Relaxed structures from a DFT study of interstitial Si at the C core of the 90° Shockley partial in SiC (F-43m)

They can include metastable forms and reference structures, such as a clean host or a free molecule. Learned potentials proposed many of the starting structures, and made any amorphous part.

The defect in the dipole's cell (C288Si289), relaxed in r2SCAN:
577
Lattice="15.0888 -15.1411 0.0158 16.9147 15.1411 -0.0209 0 0 12.3218" pbc="T T T"
C 15.721 -12.929 0.016
Si 17.468 -12.286 0.016
C 12.06 -10.422 0.017
C 17.399 -10.401 0.01
Si 13.841 -9.782 0.015
C 8.445 -7.895 0.022
C 13.822 -7.887 0.01
Si 15.605 -7.257 0.007
Si 10.24 -7.248 0.008
C 15.635 -5.367 0.005
Si 22.661 -4.809 0.001
Si 6.605 -4.7 0.014
Si 12.084 -4.718 0.003
C 6.531 -2.807 0.009
C 12.185 -2.825 0
Si 2.892 -2.197 0.015
Si 14.019 -2.198 0.001
C 2.639 -0.309 0.037
C 14.276 -0.313 0.001
Si 0.839 0.32 0.009
Si 6.061 0.362 0.019
C 27.278 2.141 0.018
C 16.271 2.21 -0.003
Si 18.075 2.837 -0.005
Si 29.057 2.823 0.005
Si 12.821 2.906 -0.002
C 18.153 4.729 0
C 23.554 4.661 0.029
C 12.866 4.774 0.001
Si 19.952 5.346 0.006
Si 25.354 5.312 0.012
Si 14.631 5.379 -0.002
C 19.97 7.246 0.003
C 9.342 7.26 -0.01
C 14.641 7.257 -0.002
Si 11.104 7.873 0.008
Si 16.407 7.887 -0.003
Si 21.76 7.881 0.009
C 11.085 9.749 0.02
C 16.374 9.774 -0.007
C 21.736 9.784 -0.001
Si 18.14 10.407 -0.007
C 18.049 12.296 -0.013
C 24.424 -0.528 0.128
Si 10.907 0.508 0.138
Si 23.549 2.718 0.057
Si 8.813 0.512 1.169
C 20.04 -10.36 1.53
C 16.49 -7.888 1.547
C 21.787 -7.863 1.533
Si 18.258 -7.254 1.543
Si 23.558 -7.26 1.543
C 12.959 -5.356 1.549
C 18.278 -5.375 1.543
C 23.557 -5.392 1.544
Si 20.049 -4.76 1.541
Si 9.366 -4.665 1.511
Si 14.762 -4.732 1.546
C 20.111 -2.883 1.54
C 14.862 -2.839 1.546
C 9.408 -2.735 1.451
Si 11.33 -2.152 1.526
Si 16.675 -2.208 1.536
Si 25.456 -0.776 1.513
C 27.173 -0.524 1.52
C 16.907 -0.322 1.522
Si 18.731 0.302 1.495
Si 30.225 0.307 1.531
C 3.272 2.23 1.538
C 13.642 2.223 1.538
C 18.953 2.19 1.528
C 8.45 2.327 1.467
Si 15.42 2.85 1.538
Si 20.795 2.786 1.535
Si 4.992 2.909 1.518
Si 10.2 2.956 1.523
C 15.495 4.737 1.538
C 20.848 4.696 1.543
C 10.221 4.808 1.534
Si 6.706 5.415 1.506
Si 11.989 5.394 1.538
Si 17.276 5.365 1.539
C 22.669 7.242 1.55
C 11.99 7.263 1.544
C 17.294 7.257 1.538
Si 13.756 7.874 1.538
Si 19.076 7.887 1.54
C 13.727 9.751 1.537
C 19.049 9.784 1.537
Si 15.478 10.396 1.533
Si 20.829 10.427 1.537
C 15.394 12.284 1.526
Si 17.137 12.93 1.528
C 16.929 14.82 1.527
C 13.07 -12.941 1.559
Si 14.83 -12.298 1.558
C 14.746 -10.409 1.554
Si 11.136 -9.814 1.56
Si 16.512 -9.773 1.55
C 11.13 -7.895 1.552
Si 12.928 -7.258 1.551
Si 7.546 -7.24 1.562
C 7.551 -5.304 1.55
Si 25.302 -4.748 1.581
C 3.837 -2.816 1.559
C 25.304 -2.816 1.608
Si 27.188 -2.394 1.553
Si 21.873 -2.282 1.551
Si 5.62 -2.145 1.571
C 22.036 -0.405 1.57
C 5.352 -0.256 1.617
C 11.746 -0.299 1.587
Si 3.5 0.344 1.569
Si 13.487 0.33 1.556
Si 26.288 2.694 1.577
C 26.25 4.643 1.551
Si 22.657 5.315 1.564
C 24.378 2.085 1.667
Si 23.698 0.265 2.091
C 9.089 -0.276 2.892
Si 8.6 -2.105 3.023
Si 7.584 2.957 3.015
C 7.586 4.813 3.04
C 15.73 -12.927 3.099
Si 17.478 -12.285 3.098
C 12.066 -10.418 3.098
C 17.404 -10.4 3.09
Si 13.845 -9.78 3.094
Si 19.158 -9.755 3.081
C 8.444 -7.892 3.099
C 13.825 -7.887 3.09
C 19.137 -7.883 3.081
Si 15.606 -7.257 3.087
Si 20.901 -7.261 3.076
Si 10.237 -7.236 3.088
C 15.634 -5.369 3.085
C 20.907 -5.402 3.079
C 10.254 -5.307 3.073
Si 22.673 -4.808 3.084
Si 12.075 -4.706 3.088
Si 17.416 -4.74 3.082
Si 6.656 -4.642 3.095
C 22.669 -2.976 3.082
C 17.503 -2.855 3.081
C 27.914 -2.935 3.136
C 12.153 -2.806 3.096
C 6.652 -2.673 3.094
Si 2.885 -2.199 3.094
Si 14.008 -2.192 3.089
Si 19.284 -2.234 3.079
C 2.649 -0.308 3.094
C 14.275 -0.308 3.109
C 19.453 -0.346 3.075
C 29.446 -0.331 3.109
Si 0.854 0.322 3.086
Si 16.079 0.321 3.083
Si 21.218 0.253 3.082
Si 27.647 0.279 3.098
Si 10.858 0.35 3.09
C 21.644 2.143 3.109
C 11.013 2.243 3.057
C 16.276 2.21 3.075
C 27.292 2.156 3.093
C 5.83 2.357 3.071
Si 18.079 2.836 3.071
Si 29.067 2.83 3.079
Si 12.787 2.861 3.072
C 12.846 4.744 3.076
C 18.158 4.732 3.076
C 23.546 4.679 3.131
Si 25.357 5.319 3.092
Si 9.347 5.416 3.067
Si 14.62 5.364 3.077
Si 19.957 5.352 3.08
C 14.634 7.245 3.078
C 9.343 7.275 3.072
C 19.98 7.259 3.079
Si 11.105 7.883 3.08
Si 16.403 7.881 3.078
Si 21.774 7.899 3.084
C 11.091 9.758 3.091
C 16.371 9.769 3.075
C 21.768 9.824 3.077
Si 12.857 10.343 3.099
Si 18.137 10.404 3.076
C 18.045 12.294 3.071
Si 14.534 12.917 3.09
Si 6.024 0.506 3.218
Si 23.535 2.76 3.197
Si 24.295 -2.167 3.293
C 23.589 -0.43 3.964
Si 8.113 0.516 4.252
C 22.127 -0.483 4.525
C 8.442 2.328 4.549
C 13.07 -12.933 4.647
Si 14.832 -12.294 4.642
C 14.747 -10.406 4.635
C 20.037 -10.358 4.631
Si 11.158 -9.78 4.637
Si 16.513 -9.772 4.631
C 11.142 -7.874 4.628
C 16.49 -7.887 4.627
C 21.783 -7.87 4.616
Si 18.258 -7.255 4.622
Si 23.549 -7.265 4.628
Si 7.545 -7.237 4.639
Si 12.935 -7.249 4.628
C 12.964 -5.354 4.624
C 18.277 -5.379 4.621
C 23.546 -5.408 4.629
C 7.551 -5.306 4.635
Si 20.048 -4.769 4.619
Si 9.363 -4.666 4.625
Si 14.764 -4.732 4.624
C 20.098 -2.903 4.622
C 3.821 -2.834 4.628
C 14.863 -2.843 4.624
C 9.401 -2.737 4.62
Si 21.854 -2.322 4.624
Si 26.973 -2.262 4.63
Si 16.668 -2.208 4.621
Si 5.587 -2.146 4.632
C 26.748 -0.375 4.559
C 16.888 -0.322 4.626
Si 13.421 0.342 4.646
Si 18.675 0.313 4.617
Si 30.252 0.318 4.633
C 3.266 2.23 4.628
C 13.63 2.225 4.617
C 18.93 2.202 4.619
Si 15.417 2.846 4.615
Si 20.761 2.82 4.628
Si 4.988 2.914 4.623
Si 10.196 2.91 4.595
C 15.492 4.734 4.617
C 20.835 4.72 4.627
C 26.291 4.713 4.628
C 10.218 4.779 4.602
Si 22.644 5.34 4.649
Si 6.704 5.41 4.592
Si 11.983 5.385 4.614
Si 17.275 5.362 4.617
C 11.987 7.258 4.617
C 17.294 7.253 4.617
C 22.665 7.257 4.63
Si 13.757 7.864 4.623
Si 19.075 7.882 4.619
C 13.734 9.733 4.629
C 19.046 9.776 4.615
Si 15.483 10.389 4.621
Si 20.824 10.418 4.616
C 15.409 12.276 4.625
Si 17.147 12.929 4.62
C 16.959 14.822 4.622
Si 25.294 -4.782 4.651
C 25.273 -2.922 4.689
Si 11.287 -2.154 4.651
C 5.179 -0.283 4.685
C 11.563 -0.267 4.694
Si 3.438 0.335 4.654
C 24.578 2.171 4.748
Si 26.361 2.812 4.651
Si 24.963 0.29 4.983
C 7.835 -0.283 5.96
Si 8.324 -2.138 6.095
C 19.545 -0.335 6.122
C 29.383 -0.34 6.146
Si 21.388 0.269 6.08
Si 27.576 0.261 6.108
C 21.664 2.165 6.145
C 5.882 2.258 6.146
Si 7.593 2.94 6.102
C 7.583 4.796 6.125
Si 9.347 5.396 6.141
C 9.342 7.252 6.146
C 15.73 -12.926 6.184
Si 17.474 -12.282 6.18
C 12.061 -10.416 6.179
C 17.404 -10.395 6.172
Si 13.843 -9.778 6.176
Si 19.155 -9.739 6.164
C 8.443 -7.885 6.181
C 13.823 -7.884 6.17
C 19.139 -7.867 6.162
Si 15.606 -7.255 6.168
Si 10.241 -7.243 6.168
Si 20.908 -7.25 6.158
C 15.635 -5.366 6.166
C 20.924 -5.378 6.16
C 10.268 -5.331 6.154
Si 22.697 -4.777 6.171
Si 6.606 -4.698 6.175
Si 12.083 -4.717 6.164
Si 17.419 -4.736 6.162
C 22.747 -2.895 6.169
C 27.858 -2.913 6.162
C 6.533 -2.805 6.17
C 12.182 -2.824 6.162
C 17.508 -2.849 6.161
Si 2.897 -2.198 6.182
Si 14.015 -2.198 6.164
Si 19.297 -2.221 6.153
C 2.651 -0.31 6.209
C 14.268 -0.313 6.166
Si 0.856 0.323 6.19
Si 16.061 0.322 6.158
Si 6.064 0.362 6.18
C 16.266 2.21 6.159
C 27.282 2.156 6.181
C 11.07 2.352 6.151
Si 18.068 2.842 6.158
Si 23.533 2.765 6.223
Si 29.06 2.829 6.169
Si 12.821 2.905 6.156
C 18.15 4.733 6.161
C 23.544 4.688 6.188
C 12.866 4.774 6.156
Si 25.352 5.328 6.169
Si 14.632 5.377 6.16
Si 19.948 5.354 6.167
C 14.642 7.253 6.162
C 19.969 7.251 6.163
Si 11.104 7.868 6.16
Si 16.408 7.883 6.16
Si 21.759 7.886 6.169
C 11.081 9.734 6.173
C 16.378 9.768 6.16
C 21.737 9.787 6.159
Si 12.835 10.359 6.156
Si 18.143 10.403 6.159
C 18.055 12.292 6.159
Si 14.489 12.907 6.151
Si 24.518 -2.299 6.297
Si 10.908 0.506 6.298
C 25.065 -0.484 6.763
Si 8.814 0.509 7.329
C 26.593 -0.491 7.501
C 9.408 -2.733 7.612
C 22.111 -0.378 7.621
C 8.45 2.324 7.627
C 13.068 -12.938 7.72
Si 14.828 -12.296 7.721
C 14.745 -10.407 7.715
C 20.037 -10.365 7.692
Si 11.133 -9.807 7.719
Si 16.512 -9.771 7.711
C 11.129 -7.89 7.712
C 16.491 -7.885 7.707
C 21.777 -7.88 7.693
Si 12.928 -7.256 7.711
Si 18.26 -7.251 7.703
Si 23.547 -7.29 7.7
Si 7.546 -7.235 7.724
C 12.959 -5.354 7.71
C 18.283 -5.37 7.701
C 23.541 -5.445 7.703
C 7.552 -5.301 7.712
Si 20.056 -4.753 7.698
Si 9.367 -4.663 7.672
Si 14.761 -4.731 7.707
C 20.126 -2.87 7.69
C 3.843 -2.817 7.722
C 14.859 -2.838 7.709
Si 21.898 -2.268 7.691
Si 26.967 -2.328 7.706
Si 11.329 -2.151 7.689
Si 16.67 -2.205 7.701
Si 5.624 -2.146 7.734
C 16.896 -0.319 7.695
Si 3.509 0.344 7.734
Si 13.484 0.331 7.721
Si 18.71 0.312 7.673
Si 30.194 0.31 7.689
C 3.275 2.229 7.701
C 13.64 2.225 7.7
C 18.944 2.201 7.694
Si 26.269 2.721 7.717
Si 15.419 2.85 7.702
Si 20.781 2.81 7.7
Si 4.993 2.906 7.68
Si 10.2 2.953 7.683
C 15.495 4.736 7.7
C 20.841 4.713 7.707
C 26.245 4.661 7.705
C 10.221 4.802 7.693
Si 22.65 5.332 7.728
Si 6.701 5.405 7.666
Si 11.989 5.389 7.696
Si 17.276 5.365 7.702
C 11.99 7.253 7.7
C 17.296 7.255 7.701
C 22.668 7.253 7.711
Si 13.752 7.874 7.699
Si 19.078 7.886 7.703
C 13.72 9.752 7.699
C 19.053 9.781 7.7
Si 15.473 10.393 7.696
Si 20.832 10.426 7.7
C 15.385 12.277 7.689
Si 17.127 12.927 7.691
C 16.91 14.819 7.69
Si 25.29 -4.836 7.755
C 25.264 -2.998 7.825
C 5.359 -0.257 7.78
C 11.745 -0.298 7.751
C 24.369 2.113 7.8
Si 23.867 0.242 7.96
C 9.088 -0.276 9.054
Si 27.421 0.26 9.148
Si 19.154 -9.76 9.242
C 13.822 -7.89 9.25
C 19.13 -7.889 9.242
Si 15.605 -7.258 9.247
Si 20.893 -7.275 9.235
Si 10.236 -7.236 9.249
C 15.636 -5.368 9.244
C 20.894 -5.419 9.237
C 10.254 -5.307 9.235
Si 22.66 -4.849 9.232
Si 12.075 -4.706 9.25
Si 17.42 -4.737 9.24
C 22.659 -3.027 9.217
C 17.513 -2.85 9.236
Si 19.299 -2.224 9.228
Si 8.6 -2.105 9.185
C 19.517 -0.337 9.216
C 29.302 -0.339 9.186
Si 0.852 0.322 9.236
Si 21.316 0.262 9.168
C 11.012 2.243 9.219
C 16.276 2.211 9.241
C 27.252 2.158 9.232
C 5.83 2.353 9.232
Si 18.079 2.839 9.239
Si 29.042 2.817 9.229
Si 12.785 2.861 9.235
Si 7.583 2.951 9.176
C 12.844 4.744 9.238
C 18.157 4.733 9.242
C 7.583 4.805 9.201
Si 9.344 5.404 9.228
Si 14.619 5.363 9.238
Si 19.957 5.353 9.248
C 14.633 7.243 9.237
C 9.339 7.256 9.233
C 19.981 7.26 9.244
Si 11.109 7.85 9.246
Si 16.403 7.879 9.238
Si 21.775 7.9 9.25
C 16.372 9.765 9.233
C 21.769 9.824 9.241
Si 12.83 10.359 9.241
Si 18.137 10.402 9.235
C 18.046 12.291 9.226
Si 14.476 12.915 9.218
C 15.729 -12.928 9.257
Si 17.477 -12.286 9.258
C 12.055 -10.425 9.255
C 17.401 -10.403 9.251
Si 13.838 -9.784 9.253
C 8.443 -7.89 9.261
Si 6.657 -4.643 9.259
C 27.851 -2.9 9.257
C 12.154 -2.806 9.259
C 6.654 -2.673 9.257
Si 24.34 -2.342 9.343
Si 2.886 -2.201 9.252
Si 14.008 -2.191 9.253
C 2.648 -0.309 9.251
C 14.276 -0.306 9.276
Si 16.081 0.323 9.253
Si 10.857 0.35 9.252
C 21.649 2.153 9.254
Si 23.525 2.764 9.331
C 23.543 4.684 9.285
Si 25.353 5.321 9.252
C 11.093 9.699 9.261
Si 6.027 0.503 9.381
C 23.825 -0.512 9.714
Si 8.113 0.515 10.416
C 22.285 -0.521 10.525
Si 21.872 -2.342 10.735
C 26.732 -0.374 10.737
Si 30.203 0.312 10.727
C 8.442 2.326 10.712
C 16.93 14.822 10.745
C 13.053 -12.939 10.789
Si 14.821 -12.3 10.795
C 14.74 -10.411 10.794
C 20.034 -10.364 10.791
Si 11.152 -9.788 10.797
Si 16.508 -9.776 10.791
C 11.14 -7.879 10.788
C 16.486 -7.89 10.788
C 21.776 -7.881 10.776
Si 12.933 -7.252 10.789
Si 18.255 -7.258 10.782
Si 23.544 -7.282 10.786
Si 7.546 -7.242 10.803
C 12.966 -5.355 10.784
C 18.274 -5.38 10.781
C 23.534 -5.431 10.788
C 7.551 -5.308 10.798
Si 20.045 -4.773 10.775
Si 25.291 -4.827 10.803
Si 9.364 -4.668 10.787
Si 14.767 -4.732 10.785
C 25.257 -2.984 10.819
C 20.105 -2.899 10.766
C 3.82 -2.835 10.788
C 14.871 -2.843 10.784
C 9.4 -2.737 10.782
Si 26.944 -2.266 10.779
Si 11.287 -2.154 10.813
Si 16.681 -2.207 10.78
Si 5.586 -2.147 10.793
C 5.177 -0.284 10.846
C 16.921 -0.321 10.783
Si 3.436 0.334 10.812
Si 13.42 0.343 10.809
Si 18.728 0.308 10.769
C 3.264 2.227 10.788
C 13.629 2.226 10.78
C 18.943 2.199 10.781
Si 15.417 2.848 10.778
Si 20.775 2.804 10.786
Si 26.341 2.795 10.8
Si 4.986 2.91 10.783
Si 10.195 2.909 10.758
C 15.491 4.736 10.779
C 20.841 4.709 10.792
C 26.285 4.701 10.789
C 10.217 4.777 10.766
Si 22.65 5.329 10.813
Si 6.701 5.402 10.751
Si 11.983 5.38 10.782
Si 17.275 5.362 10.78
C 11.988 7.249 10.789
C 17.293 7.253 10.779
C 22.667 7.251 10.795
Si 13.754 7.864 10.776
Si 19.075 7.882 10.783
C 13.73 9.735 10.769
C 19.046 9.776 10.776
Si 15.478 10.392 10.769
Si 20.824 10.417 10.778
C 15.399 12.28 10.752
Si 17.137 12.93 10.76
C 11.562 -0.266 10.857
Si 24.909 0.259 10.947
C 24.555 2.148 10.86
C 7.833 -0.283 12.124
Si 21.53 0.234 12.221
Si 27.642 0.265 12.244
Si 19.15 -9.745 12.324
C 19.131 -7.877 12.323
Si 20.897 -7.263 12.317
C 20.9 -5.402 12.321
C 10.269 -5.334 12.315
Si 17.421 -4.738 12.323
C 22.657 -2.963 12.319
C 27.895 -2.936 12.281
C 17.519 -2.85 12.32
Si 24.364 -2.327 12.292
Si 19.316 -2.226 12.308
Si 8.322 -2.139 12.257
C 19.618 -0.348 12.265
C 29.437 -0.335 12.271
Si 16.074 0.321 12.311
C 21.695 2.134 12.302
C 5.881 2.259 12.308
C 11.069 2.354 12.313
Si 7.593 2.941 12.264
C 7.583 4.799 12.287
Si 9.347 5.4 12.305
Si 12.849 10.342 12.3
Si 14.521 12.913 12.284
